According to r2SCAN meta-GGA, In3Ga2As5 (Cm) has a cell length a of 7.270 Å, a cell parameter along the b axis of 4.197 Å, a length of lattice vector c of 17.35 Å, a mass density of 5.440 g/cc, a mean distance to the closest neighbouring atom of 2.529 Å and an angle between the a and c axes of the conventional cell of 98.03 degrees. According to DFT (PBEsol), the (11-20) surface of MoSi3C4 (P3m1) (7.7 Å film) has a density of states within about 0.2 eV of the Fermi energy of 0.265 states/eV per atom.